Calculated properties

crystal & case & method & remark & length of the shortest silicon–cobalt bond [Å] & d_max(Si–Co) [Å] & shortest Si–Si bond length [Å] & maximum bond distance r_max(Si–Si) [Å] & Si–F(ads) bond length [Å] \\
\hline
bare CoSi2(111), ending in a Si-Co-Si trilayer & surface Si atom (bonded to 2 Co and 2 Si, and to F of the adsorbate; level with the adsorbate-free surface's top heavy atom) beside reacted F2 (split into 2 × F (on Si)), coverage 0.91 per nm² & r2SCAN+rVV10 & other products may be lower & 2.22 & 2.24 & 2.56 & 2.59 & 1.60 \\